DFT results

formula, space group, functional, low-frequency dielectric constant
CsSrSiO3(OH), "P2_1, monoclinic", r2SCANh, 7.5